Computed values

formula & space group & system & theory & remark & result \\
\hline
NiSi₂ & No. 225 & fluorite phase, (001)[100] shear deformation with the remaining strain components free to relax & PBEsol & - & true (Cauchy) shear stress when sheared by 19.2% 9.30 GPa; true (Cauchy) shear stress when sheared by 20.1% 9.22 GPa; true (Cauchy) shear stress when sheared by 21% 9.24 GPa; true (Cauchy) shear stress when sheared by 24.5% 9.51 GPa; true (Cauchy) shear stress when sheared by 26.2% 9.25 GPa; true (Cauchy) shear stress when sheared by 28% 9.03 GPa \\
Ru & No. 225 & relaxed (111)[112̄] shear, constant hydrostatic P = 8 GPa, stress and strain measured from the pressurized state & r2SCAN & past the first instability in r2SCAN & true (Cauchy) shear stress when sheared by 10.5% 16.6 GPa; true (Cauchy) shear stress when sheared by 14% 21.1 GPa; true (Cauchy) shear stress when sheared by 17.5% 24.2 GPa; true (Cauchy) shear stress when sheared by 21% 25.4 GPa; true (Cauchy) shear stress when sheared by 24.5% 24.6 GPa \\